Computed values

Calculations on Hf4Zr3C3N4 (space group I4mm) (-2% uniaxial strain parallel to [100]) with PET-MAD-S 1.6 (machine-learned potential) yield a volume of 12 Å3/atom.

With optB88-vdW, we obtain for CoCu3Al8 (space group C2) a density of states within about 0.4 eV of the Fermi energy of 0.389 states/eV per atom.

Calculations on the Ta-Mo-Co compound Ta2Mo3Co3 (space group Amm2) with GGA-PBEsol yield a density of states within about 0.2 eV of the Fermi energy of 1.281 states/eV per atom.

With r²SCAN, we obtain for the mercury sulfide HgS (space group P63mc) ((0001) biaxial strain, ε = +2.25%) a lowest zone-center optical phonon frequency (negative if imaginary) of 17.42 cm-1.

Calculations on TaWSi2C4 (space group P3m1) ((0001) biaxial strain, ε = -2.4%) with SCAN yield a density of states within about 0.2 eV of the Fermi energy of 0.389 states/eV per atom.

Calculations on ordered Ga0.5Al0.5P (space group P3m1) ((11-20) biaxial strain, ε = +1.2%) with GGA-PBEsol yield a hole eff. mass (directional harmonic avg.) of 0.292 mₑ.

With r²SCAN, we obtain for ordered Sn0.5Ge0.5S0.25Se0.75 (space group Pm) (remark: doubtful: it includes the strain energy of another functional's geometry) an E_f of -0.3 eV per atom.

Calculations on a sheet of BiTeI (+0.75% biaxial strain in its plane) with DFT-LDA yield a computed Eg^dir of 1.963 eV.

Calculations on hexagonal GeO2 with GGA-PBE yield a theoretical density of 4.031 g/cm^3, a lattice constant a of 5.089 angstrom, a unit cell dimension c of 5.766 angstrom and a minimum Ge–neighbor distance d_min of 1.766 angstrom. Measurements on it find a density of 4.25 g/cm³ (hexagonal, 298 K) and a = 4.987, c = 5.652 Å (α-quartz type, 299 K).

With GGA-PBEsol, we obtain for ZnS (space group P63mc) (+4.5% biaxial strain in the (0001) plane) a computed Eg^dir of 1.602 eV. Experiment gives unstrained ZnS (cubic, F-43m) a band gap of 3.68 eV (298 K).

With PET-OMat-S (machine-learned potential), we obtain for the vanadium cobalt nickel silicide VCo4Ni3Si4 (space group Pm) an E_f of -0.5 eV per atom.

With GGA-PBE, we obtain for the neodymium praseodymium iron phosphide Nd3PrFe8P8 (space group P4/mmm) an E_f of -1.0 eV per atom.

With PET-MAD-S 1.6 (machine-learned potential), we obtain for ordered In0.5Ga0.5As (space group P3m1) (at 6 GPa) a volume of 24 Å3/atom.

With MACE-MPA-0 (machine-learned potential), we obtain for orthorhombic Mo2C ((001) biaxial strain, ε = +0.5%) a volume of 12 Å3/atom.

Calculations on the tungsten carbide W2C (space group Pnnm) with revTPSS yield a density of states within about 0.2 eV of the Fermi energy of 0.500 states/eV per atom and a total-energy difference E − E_P-31m of -13.11 meV per atom.

With PBE0@PBE, we obtain for ordered Ga0.5Al0.5P0.5Sb0.5 (space group I212121) (+5.4% shear deformation between [100] and [001]) a computed Eg^dir of 1.506 eV.

Calculations on LiNbNCl (space group P-6m2) (+0.8% biaxial strain in the (0001) plane) with r²SCAN+D3(BJ) yield a computed VBM–CBM gap of 0.0 eV.

With GGA-PBE, we obtain for Hg3SeTe2 (space group P-3m1) (fixed Cd3SeTe2 cell) a density of states within about 0.2 eV of the Fermi energy of 0.567 states/eV per atom.

Calculations on the lead silicide PbSi5 (space group P3m1) (+1.2% uniaxial strain parallel to [0001]) with MACE-MPA-0 (machine-learned potential) yield an energy difference ΔE with respect to the unstrained lattice of 1.020 meV per atom and a uniaxial stress (+ tensile, − compressive) of 1.155 GPa.

Calculations on the strontium lead sulfide SrPbS2 (space group R-3m) with GGA-PBEsol yield a theoretical density of 5.651 g/cm^3, a ⟨dNN⟩ of 2.972 angstrom, a lattice constant a of 4.205 angstrom, a unit cell dimension c of 20.67 angstrom and a mean distance d_avg of the 6 nearest atoms from the Sr site of 2.968 angstrom.

Calculations on Mg4PBr5 (space group P-62m) with PBE0@PBE yield a computed Eg^dir of 3.685 eV.

Calculations on Cd4SSe3 (space group Cm) (+3% uniaxial strain along [010], other dimensions held) with AM05 yield an energy difference ΔE with respect to the unstrained lattice of 5.429 meV per atom and a uniaxial stress (+ tensile, − compressive) of 2.127 GPa.

Calculations on the Rh-Pd compound RhPd (space group P4/mmm) (fixed CoPd cell) with GGA-PBE yield a density of states within about 0.2 eV of the Fermi energy of 1.487 states/eV per atom and a Fermi-surface average of vF of 4.056 10⁵ m/s.

Calculations on Ta5SbAs3 (space group Cm) (+1% biaxial strain in the (001) plane) with GGA-PBEsol yield a volume of 19 Å3/atom.

With RPBE, we obtain for the gallium scandium aluminum nitride Ga3ScAl2N6 (space group P31m) a computed VBM–CBM gap of 2.8 eV.

With GGA-PBEsol, we obtain for Si2N2O (space group Cmc21) an electron effective mass m* of 0.46 mₑ.

With r²SCAN, we obtain for the Ta-W compound TaW2 (space group Fmmm) ((001) biaxial strain, ε = -0.75%) (remark: without LO-TO splitting) a highest optical phonon frequency at Γ of 195 cm-1.

Calculations on Ge2Sc2Te5 (space group P-3m1) (+1% uniaxial strain parallel to [1-100]) with rVV10 yield a lattice constant a of 4.264 angstrom, a unit cell dimension c of 17.20 angstrom, a theoretical density of 5.387 g/cm^3, a ⟨dNN⟩ of 2.958 angstrom, a shortest Ge–X distance (X in the first shell) of 3.016 angstrom and a longest Ge–X distance (X = first-shell neighbor) of 3.054 angstrom.

With GGA-PBEsol, we obtain for Cd2AsF (space group R-3m) (at 10 GPa) a density of states within about 0.2 eV of the Fermi energy of 0.058 states/eV per atom.

With DFT-LDA, we obtain for the lead magnesium sulfide PbMgS2 (space group R3m) (at 4 GPa) a volume of 25 Å3/atom.

With GGA-PBE, we obtain for Cu3TeS3Cl (space group R3m) ((11-20) biaxial strain, ε = +0.5%) (remark: doubtful) an ε(0) of 14.

With GGA-PBE, we obtain for Cs2TlBiBr6 (space group Fm-3m) a hole eff. mass (directional harmonic avg.) of 0.185 mₑ.